Compound & Space group & Case & Functional & Remark & Result \\
\hline
Cs2NaSbCl6 double perovskite & Fm-3m & - & PET-MAD-S 1.6 (machine-learned potential) & - & bulk elastic modulus 21 GPa \\
AlB$_{2}$P$_{2}$As & #119 & - & HSE06@PBE & - & calculated E$_{g}$ (direct) 1.418 eV \\
Ni$_{2}$FeMn & #47 & biaxial ε$_{∥}$ = -1%, (001) plane & LDA (VWN) & - & total magnetic moment per atom 0.00 μ_B/atom \\
AgMo & #166 & - & DFT-PBEsol & - & E$_{form}$ 0.48 eV per atom \\
YInAl2O6 & R32 & on the lattice of LaYAl2O6 & DFT-PBEsol & - & calculated bandgap 2.07 eV \\
AlCoRuNb & #99 & +2% strain applied along the [001] axis & DFT-PBE & - & DOS near E$_{F}$ (about ±0.2 eV) 0.831 states/eV per atom; average electron speed at the Fermi level 2.626 10⁵ m/s; strain energy per atom 4.544 meV per atom; σ (uniaxial, tension positive) 4.213 GPa \\
Cr$_{2}$NbO$_{6}$ & #41 & - & PBE+U & - & V/N 12.8 Å³/atom \\
PdTiSi$_{2}$ & #31 & - & PET-MAD-S 1.6 (machine-learned potential) & - & V/N 14.3 Å³/atom \\
ordered Mg$_{0.5}$Zn$_{0.5}$O & #1 & Cm-type order, 58% pairs of dissimilar atoms & DFT-PBE & - & ρ$_{calc}$ 4.117 g/cm3; mean nearest-neighbour (NN) spacing 1.988 Å \\
Zr$_{4}$CN$_{3}$ & #166 & - & DFT-PBEsol & - & DOS near E$_{F}$ (about ±0.2 eV) 0.299 states/eV per atom \\
K2NaMoF6 & Fm-3m & - & rSCAN & - & largest atomic spin magnetic moment 2.568 μB \\
MnVO2S2 & Pm & at 12 GPa & DFT-PBE & - & DOS near E$_{F}$ (about ±0.2 eV) 0.576 states/eV per atom; spin polarisation in the vicinity of the Fermi level -40.92 %; largest atomic spin magnetic moment 1.928 μB \\
ordered Sc$_{0.5}$In$_{0.5}$N & #31 & - & WC & doubtful: it includes the strain energy of another functional's geometry & E$_{form}$ -0.87 eV per atom \\
CoRuSi$_{4}$ & #166 & under 3 GPa & DFT-PBE & - & volumetric change -1.670 % \\
Ti$_{4}$Zr$_{3}$N$_{7}$ & #12 & +1.6% strain applied along the [001] axis & optB88-vdW & - & DOS near E$_{F}$ (about ±0.4 eV) 0.418 states/eV per atom \\
AlGa$_{2}$As$_{3}$ & #119 & +3% strain applied along the [110] axis & DFT-PBE & - & a 4.111 Å; unit-cell edge length c 17.03 Å; ρ$_{calc}$ 4.516 g/cm3; mean nearest-neighbour (NN) spacing 2.495 Å; min. Al–1NN distance 2.491 Å; first-shell Al bond distance (max.) 2.491 Å \\